DFT results

Compound; Symmetry; System; Method; Remark; Total magnetic moment per atom [μ_B/atom]
NbCo3; -; (0001)-oriented film, thickness ≈ 14 Å, Cu substituted for the outermost Co; PBEsol; -; 0.1
Fe2CoNi; #160; (11-20)-oriented surface, slab thickness = 3.7 Å; PBEsol; -; 2.0
Mn2ZrWO8; #65; (010)-oriented surface, slab thickness = 10.5 Å; optB88-vdW; not the ground state; 0.7
AgCo2NiF8; #65; (010)-oriented surface, slab thickness = 10.2 Å; r2SCAN; not the ground state; 0.8
LaMn2SiN; Cmcm; -; N12; not the ground state; 0.5
MnNiZn3Cd3; Amm2; -; OFR2; -; 0.4
VRe2O8; #164; -; r2SCAN+rVV10; -; 0.3
WIr3Co2; -; (110) film, about 8 Å thick (on the ordered crystal's own axes), with Cu for the outermost Co; PBEsol; -; 0.2